Simulation summary

With DFT (PBEsol), we obtain for BaCrNiAs2 (I-4m2) (+3.6% equibiaxial strain in (100), other strain components zero) (remark: without LO-TO splitting) a top zone-centre optical mode of 283 cm⁻¹.

With DFT (PBEsol), we obtain for Tl2ZnGeS4 (I-42m) (remark: without LO-TO splitting) a top zone-centre optical mode of 382 cm⁻¹.

With PET-OMAD-S (machine-learned potential), we obtain for CsKPdGe2 (P-6m2) (remark: without LO-TO splitting) a top zone-centre optical mode of 373 cm⁻¹.

Calculations on KYS2 (R-3m) (+2% biaxial strain in the (11-20) plane) with DFT (PBEsol) (remark: without LO-TO splitting) yield a top zone-centre optical mode of 264 cm⁻¹.

With vdW-DF-cx, we obtain for WSe3 (Pm-3m) (remark: without LO-TO splitting) a top zone-centre optical mode of 238 cm⁻¹.

With SG4, we obtain for Mg2Cd2Se3Te (Pm) (remark: without LO-TO splitting) a top zone-centre optical mode of 276 cm⁻¹.

Calculations on Nb2Pd (I4/mcm) with PET-OMat-S (machine-learned potential) (remark: without LO-TO splitting) yield a top zone-centre optical mode of 294 cm⁻¹.

With DFT (r2SCAN), we obtain for Ga2Al3PSb4 (R3m) (strained +1.5% in shear between [0001] and [11-20]) (remark: without LO-TO splitting) a top zone-centre optical mode of 419 cm⁻¹.

Calculations on Na2CdCl4 (Cmmm) (in the Na2CdBr4 lattice) with r2SCAN+D4 (remark: without LO-TO splitting) yield a top zone-centre optical mode of 208 cm⁻¹.

With PET-MAD-S 1.6+D3(BJ) (machine-learned potential), we obtain for Ga4Te2SeS (R3m) (remark: without LO-TO splitting) a top zone-centre optical mode of 310 cm⁻¹.

With SevenNet-0 (machine-learned potential), we obtain for Na2ScBO4 (I-4) (remark: without LO-TO splitting) a top zone-centre optical mode of 828 cm⁻¹.

Calculations on Ag2InSnSb2 (R3m) with DFT (PBEsol) (remark: without LO-TO splitting) yield a top zone-centre optical mode of 135 cm⁻¹.